With HSE06, we obtain for cubic CeOSe (F-43m) a calculated band gap of 2.0 eV.